DFT results

We ran r2SCAN ΔSCF on r2SCAN+rVV10 geometries on a C atom (in C4H10AlO; bonded to 3 H and C; one of 2 alike) of reacted AlMe2(OiPr) (split into C4H10AlO (on Co and Si) and CH3 (on Si)) on bare CoSi$_{2}$(111) slab whose topmost trilayer is Si–Co–Si (coverage 0.91 per nm²) (remark: not checked against measurements; other products may be lower; the hole is probably overscreened in this small cell) and found that its core-level C 1s binding-energy shift (relative to C bonded to 3 H and C in gaseous AlMe2(OiPr), after adding the adsorbate-free surface's work function) is 0.16 eV and its final-state (screening) part of the C 1s shift (relative to C bonded to 3 H and C in gaseous AlMe2(OiPr), after adding the adsorbate-free surface's work function) is -1.54 eV.
We ran r2SCAN+rVV10 on wurtzite GaN co-doped with Ca (4.17% of cation sites) and Ti (4.17% of cation sites) (stress-free, one quasi-random Ga44Ca2Ti2N48 cell) (remark: not checked against measurements) and found that its electromechanical coupling coefficient k_t² is 2.1 %.
We ran HSE06 (partly with r2SCAN force constants) + T-matrix and Boltzmann transport on P on Al's site in zinc-blende AlAs [F-43m] (charge +2, no free-carrier scattering, 1e20 defects/cm³) (remark: the same calculation in r2SCAN missed its lab check on dopants that give free carriers; the defect's scattering is probably a little low) and found that its mean phonon-defect scattering rate at 0.5 THz (force-constant perturbation only) is 0.0029 ns⁻¹, its mean phonon-defect scattering rate at 1 THz (force-constant perturbation only) is 0.074 ns⁻¹, its mean phonon-defect scattering rate at 1.5 THz (force-constant perturbation only) is 0.53 ns⁻¹, its mean phonon-defect scattering rate at 2 THz (force-constant perturbation only) is 4.0 ns⁻¹, its mean phonon-defect scattering rate at 3 THz (force-constant perturbation only) is 48 ns⁻¹ and its mean phonon-defect scattering rate at 4 THz (force-constant perturbation only) is 30 ns⁻¹.
When Ag on Pb's site in PbZrO3 [Pbam] (on the 4h site with 8 O neighbours at a mean 2.73 Å) is calculated with HSE06, the d$_{min}$(Ag–O), q = +1 is 1.97 angstrom, the off-center displacement of Ag (charge state +1) is 1.34 angstrom, the d$_{min}$(Ag–O), q = -1 is 2.46 angstrom, the off-center displacement of Ag (charge state -1) is 0.11 angstrom, the d$_{min}$(Ag–O), q = -3 is 2.98 angstrom and the off-center displacement of Ag (charge state -3) is 0.83 angstrom.
We ran LAK with a full core hole on r2SCAN geometries on the mean spectrum of 8 random O atoms in amorphous In-Ga-Zn oxide (In:Ga:Zn = 1:1:2) (defect-free, quenched sample 4, 1 eV broadening, energy scale calibrated to ZnO's measured peak) (remark: such values missed their lab check; a learned potential made the glass) and found that its E$_{onset}$ (O K-edge, σ = 0.25 Mb) is 532.10 eV, its centroid energy of the O K-edge absorption spectrum between 528 and 548 eV is 538.61 eV and its photon energy at the only peak of the oxygen K-edge X-ray absorption spectrum is 534.6 eV.
We ran ωB97M-V/SMD//B3LYP-D4 on Si–Si backbond rupture by HF$_{2}$⁻ in an aqueous medium at a Si(100) site modeled as SiH(OH)-Si on an edge of a Si10 cage with H termination (3 further explicit waters, etchant at 1 mol/L, associative path) (remark: this method missed its lab check; the vibrations don't confirm a saddle) and found that its Gibbs free energy of TS2 (Si–Si bond cleavage) relative to the separated reactants at 25 °C is 51.3 kJ/mol.
We ran r2SCAN+rVV10 on a slab model of the orthorhombic Pca21 HfO$_{2}$ (101) surface (free-standing, 8 cation layers) (polar axis c, at +1.5% biaxial strain, with 1 × (OH⁻ added on the positive face and H⁺ added on the negative face) per 37 Å² cell) (remark: not checked against measurements) and found that its average bond length in cation layer 1 from the positive polar surface is 2.086 angstrom, its average bond length in cation layer 2 from the positive polar surface is 2.117 angstrom, its average bond length in cation layer 3 from the positive polar surface is 2.139 angstrom, its average bond length in cation layer 4 from the positive polar surface is 2.139 angstrom, its average bond length in cation layer 5 from the positive polar surface is 2.141 angstrom and its average bond length in cation layer 6 from the positive polar surface is 2.138 angstrom.
When the band of the Hf-N stretch of N bonded to two C and Hf (mixed with the skeletal bend at CH2 bonded to C and N; the 3rd highest in wavenumber of 3 such; one mode per cell) at the reacting site after the step O-H* + Hf(NEtMe)4 → O-Hf(NEtMe)3* + HNEtMe on Ge(100)-(2×1), with one OH and one H on each dimer, and every OH on the same side of the row (1.3 nm² cell) is calculated with PBEsol (remark: not checked against measurements; the product may have lower forms; rough, from few k-points), the in-plane IR intensity per cell (x + y) is 48 km/mol.
We ran r2SCAN on Ba-substituted polar orthorhombic HfO$_{2}$ with Ba on 3.12% of cation sites and 1.56% of the O sites vacant to compensate it (clamped to the polar phase's (111) plane at -2% biaxial strain, in its own lowest orientation, one quasi-random Hf31BaO63 cell) (remark: not checked against measurements) and found that its calculated band-gap energy (counting any defect levels) is 4.47 eV.
We ran PBEsol on Zn grain-boundary diffusion in fcc Al along the Σ5 (210)[001] symmetric tilt boundary (remark: the same calculation in r2SCAN missed its lab check) and found that its diffusion barrier of the Zn_AlV_Al pair along [001] is 0.46 eV, its diffusion barrier of the Zn_AlV_Al pair along [1$\bar{2}$0] is 0.55 eV, its E$_{m}$^[001] (Zn interstitial/interstitialcy) is 0.46 eV and its E$_{m}$^[1$\bar{2}$0] (Zn interstitial/interstitialcy) is 0.83 eV.
We ran PBEsol ΔSCF on HSE06 geometries on an O atom (bonded to 1 H at 0.96 Å, 1 Al at 1.88 Å and 1 Ga at 1.97 Å; bonded to the added H; 0.4 Å into the amorphous Al2O3 from the interface) at an O vacancy with added 2 H (charge +2; 0.9 Å into the amorphous InGa3Zn2O8 from the interface) in a stack of amorphous InGa$_{3}$Zn$_{2}$O$_{8}$ with an amorphous Al$_{2}$O$_{3}$ overlayer (remark: atoms' shifts narrowly missed their lab check; one small model of the interface; includes a wider rearrangement of the stack; includes this model's interface dipole) and found that its E$_{B}$ − ⟨E$_{B}$⟩ for O 1s (average taken inside the amorphous InGa$_{3}$Zn$_{2}$O$_{8}$ without the defect) is 0.78 eV, its O 1s ΔBE (initial-state part, ref. mean BE inside a-InGa$_{3}$Zn$_{2}$O$_{8}$ without the defect) is -0.40 eV and its screening contribution to the O 1s binding-energy shift with respect to the average inside the a-InGa$_{3}$Zn$_{2}$O$_{8}$ without the defect is 1.18 eV.
When a Zn atom (bonded to 4 O; 3.80 Å from the defect) at interstitial H (charge -1; as H on metal; nearest metals Zn at 1.6 Å, Zn at 1.7 Å, Zn at 3.2 Å, Zn at 3.2 Å and Zn at 3.2 Å) in amorphous Ga-Zn mixed oxide with a molar Ga-to-Zn ratio of 1:5 is calculated with r2SCAN (remark: such values missed their lab check; a learned potential made the glass; usually not the lowest form at this charge), the C_Q(⁶⁷Zn) is 21.9 MHz and the EFG tensor asymmetry is 0.62.
When an O atom (bonded to 4 Zn; 2.96 Å from the defect) at an O vacancy (charge +2; the missing O was bonded to 4 Zn; nearest metals Zn at 2.2 Å, Zn at 2.3 Å, Zn at 2.5 Å, Zn at 2.6 Å and Zn at 2.7 Å) in amorphous In-Ga-Zn-O (In:Ga:Zn = 1:3:6) is calculated with LAK on r2SCAN geometries (remark: such values missed their lab check; a learned potential made the glass), the ¹⁷O NMR quadrupolar coupling parameter C_Q is 3.26 MHz.
When a slab model of the orthorhombic Pca21 ZrO$_{2}$ (110) surface (free-standing, 8 cation layers) (polar axis c, with 3 HCl taken up on each face per 37 Å² cell) is calculated with PBEsol on r2SCAN+rVV10 geometries (remark: not checked against measurements), the surface energy (mean of both faces, relative to the crystal and free HCl at 0 K) is -0.42 J/m^2, the relative energy (references: bulk monoclinic P21/c and free HCl, 0 K) is -70.8 meV per cation, the E(parent bulk) − E(monoclinic P21/c bulk) is 52.3 meV per cation and the reaction energy per HCl taken up by the bare film (negative if exothermic) is -1.509 eV.
We ran r2SCAN+rVV10 on BuOH adsorbed on bare θ-TaN(0001), ending in Ta (coverage 1.12 per nm², intact) (remark: the surface is metastable, as it has a lower form; at best metastable, as a reacted form is lower in r2SCAN+rVV10) and found that its surface distortion energy is 0.11 eV, its distortion energy of the adsorbate, E$_{dist}$,ads is 0.06 eV, its adsorbate-surface interaction energy relative to the deformed fragments is -1.57 eV and its nonlocal dispersion component of E$_{ads}$ is -0.44 eV.
When a stack of α-In2Se3 (fourfold side down), α-In2Se3 (fourfold side up) and α-In2Se3 (fourfold side down) (bottom to top) in AbBcA CbAaC BcCaB stacking (sites lettered from the bottom, anions in capitals) is calculated with rev-vdW-DF2 (remark: not checked against measurements), the V_2 − V_1 (mean electrostatic potential at each layer's atoms, layers numbered from the bottom) is -27.7 mV and the V_3 − V_2 (mean electrostatic potential at each layer's atoms, layers numbered from the bottom) is -6.6 mV.
We ran rev-vdW-DF2 on the reaction Ir(Me-amd)(CO)2* + H* → Ir(CO)2* + HMe-amd* on Al/Ir-terminated IrAl(110) (HMe-amd: N,N'-dimethylacetamidine, Me-amd: N,N'-dimethylacetamidinate) (remark: this method puts whole depositions too far uphill) and found that its reaction energy relative to isolated adsorbed species, without coadsorbate interactions is 0.10 eV.
When a Cl atom (bonded to 3 Mo of the surface; one of 3 alike) of reacted InCl3 (split into In (on Mo) and 3 × Cl (on Mo)) on clean Mo(110) surface (coverage 0.89 per nm²) is calculated with RPBE ΔSCF on r2SCAN+rVV10 geometries (remark: its lab check passed, but had no case like this; other products may be lower), the Cl 2p3/2 core-level binding energy relative to E$_{F}$ (calibrated against one experimental peak) is 199.38 eV.
We ran rev-vdW-DF2 on a 4-layer MoSe$_{2}$ slab with stacking order AbA BcB CaC AbA (sites lettered from the bottom, anions in capitals) (remark: not checked against measurements) and found that its fixed lattice constant (a = a$_{monolayer}$) is 3.294 angstrom, its interlayer binding energy per van der Waals gap is 22.61 meV/Å², its electrostatic potential jump from the vacuum below to the vacuum above is -164.8 mV and its out-of-plane 2D polarisation (positive upwards) is -1.459 pC/m.
When Sc-doped, O-deficient tetragonal ZrO$_{2}$ (P42/nmc) with Sc on 6.25% of cation sites and compensating vacancies on 1.56% of O sites (clamped to the polar phase's (111) plane at +3% biaxial strain, in its own lowest orientation, one quasi-random Zr30Sc2O63 cell) is calculated with LDA (remark: the same calculation in r2SCAN+rVV10 missed its lab check; the tetragonal cell is distorted, and is tetragonal only on average), the average low-frequency dielectric constant at constant strain is 31.2, the static κ normal to the film at fixed strain, fourfold axis about 55° off the film normal is 23.8, the smallest principal value of ε$_{r}$^S (static) is 21.0, the intermediate principal clamped static permittivity ε^S is 28.1 and the greatest principal value of the static relative permittivity tensor at zero strain change is 44.7.
When tricarbonyl(trimethylenemethane)ruthenium adsorbed on a full inhibitor layer of thiophene (bound by thiophene → C4H4S*; 2.5 per nm²) on bare Ru(0001) (1.57 nm² cell) is calculated with optB88-vdW//r2SCAN+rVV10 (remark: not checked against measurements), the adsorption energy of the intact molecule, negative when bound is -0.90 eV.
When an In atom (bonded to 5 O; to 6 O without the defect; 2.36 Å from the defect) at an O vacancy (charge 0; the missing O was bonded to 2 In and 1 Ga; nearest metals Ga at 1.6 Å, In at 1.8 Å, In at 2.4 Å, Ga at 3.3 Å and Zn at 3.4 Å) in melt-quenched amorphous InGaZnO$_{4}$ (quench rate 3 K/ps) is calculated with HSE06 on r2SCAN geometries (remark: such values missed their lab check, which had only other elements; a learned potential made the glass), the C_Q(¹¹⁵In) is -356 MHz.
We ran r2SCAN on delta-ZrH$_{2}$ [Fm$\bar{3}$m] (remark: the lattice has imaginary phonons at 295 K in one or more functionals) and found that its a-axis length is 4.800 angstrom.
We ran RPBE-D3(0) on r2SCAN+rVV10 geometries on a single B atom on a pristine freestanding h-BN monolayer (remark: r2SCAN+rVV10 missed the one such barrier measured; bonds of the sheet break open; changing places with one of the sheet's atoms may be far easier; partly strain, at r2SCAN+rVV10's lattice constant) and found that its energy of the penetration transition state with respect to the isolated atom is 1.02 eV.
When a surface Al atom (bonded to 3 O, and to O of the adsorbate; 0.3 Å above the adsorbate-free surface's top heavy atom; one of 3 alike) beside intact adsorbed Ti(OiPr)4 on bare α-Al2O3(0001) (coverage 0.73 per nm²) is calculated with HSE06 ΔSCF on r2SCAN+rVV10 geometries (remark: its lab check passed, but had no case like this; its calibration, in a metal, may not carry over), the Al 2p3/2 BE (vs. E$_{vac}$ of the adsorbate-free surface, one-point calibration to experiment) is 78.36 eV.
When an isolated system of one neutral scandium atom and one neutral xenon atom (lowest electronic state found, spin-unrestricted) is calculated with scalar-relativistic r2SCAN, the ⟨S²⟩(R = 3.25 Å) is 1.27, the ⟨S²⟩(R = 3.5 Å) is 1.25 and the ⟨S²⟩(R = 3.75 Å) is 1.24.
We ran r2SCAN+rVV10 on W(CO)$_{6}$ on clean C54-TiSi$_{2}$(001) (coverage 0.64 per nm², reacted: split into WC6O5 (on Si and Ti) and O (on Si and Ti), 1 C-O bond opened) (remark: not checked against measurements; the thin slab distorts; the surface is metastable, as it has a lower form; other products may be lower) and found that its energy change on reactive adsorption of the gas-phase molecule (negative if exothermic) is -4.35 eV.
We ran optB88-vdW//rev-vdW-DF2 on surface-bound WOCl$_{2}$ on silicon-terminated tetragonal WSi$_{2}$(112) (remark: the same calculation in rev-vdW-DF2 missed its lab check on binding energies; some starts fell apart, so it may be short-lived) and found that its Gibbs adsorption energy within the harmonic approximation at 200 °C and 10 Pa is -2.47 eV, its Gibbs adsorption energy within the harmonic approximation at 300 °C and 10 Pa is -2.17 eV and its Gibbs adsorption energy within the harmonic approximation at 400 °C and 10 Pa is -1.87 eV.
When the gas-phase reaction BiEt → Bi + Et is calculated with PBE0-D3(BJ) (remark: not checked against measurements), the reaction enthalpy for bond cleavage at 298 K is 150.9 kJ/mol and the reaction entropy at 298 K and 1 bar is 128 J/(mol K).
When the aqueous cleavage of the In-O bond of In(OH)2(H2O)-OSn(OH)3 (a cluster model of an oxide of In, Ga, Zn or Sn, such as IGZO or ITO) by HCl (3 further explicit waters, etchant at 1 mol/L, its parts already together, a path on which the metal first binds the new group) is calculated with ωB97M-V/SMD//B3LYP-D4 (remark: this method missed its lab check; includes the metal's uptake of water; the metal may hold too few waters; forms with a further bridge, which can be much lower, were left out), the reactant complex (RC) electronic energy relative to infinitely separated reactants is -203.2 kJ/mol, the electronic energy of the first transition state (In-Cl bond formation) relative to the separated reactants is -174.1 kJ/mol, the E$_{el}$(intermediate) − E$_{el}$(separated reactants) with the bond intact and a new non-H2O ligand on the metal is -225.1 kJ/mol, the electronic energy change from the isolated reactants to transition state 2 (In-O bond dissociation) is -192.5 kJ/mol and the electronic energy of the product complex relative to the isolated reactants is -192.3 kJ/mol.
When the intermediate in the aqueous cleavage of the Ge-H bond of GeH(SiH3)F-H (a cluster model of SiGe) by F⁻ (3 further explicit waters, etchant at 1 mol/L, associative path; at this point: adduct) is calculated with B3LYP-D4/C-PCM, the Ge-H bond distance (bond to the leaving group) is 1.535 angstrom, the length of the new Ge-O bond is 1.995 angstrom and the angle between the newly formed bond and the leaving-group bond is 94 degrees.
We ran PBEsol on anatase-phase TiO$_{2}$ with 1 Ti replaced by Be and 2 O replaced by F in a cell of 8 formula units (lowest arrangement found, stress-free, space group P1, the ideal anatase cell's axes a ≤ b) (remark: not checked against measurements; includes local shifts around the defects) and found that its mean polar displacement Δ_Ti along a is 0.008 angstrom, its average b-axis polar displacement of titanium atoms is 0.010 angstrom and its average c-axis polar displacement of titanium atoms is 0.073 angstrom.